Computed values

With r2SCAN+rVV10, we obtain for TeSO5 (space group P-1, No. 2) a formation energy per atom of -1.26 eV atom⁻¹.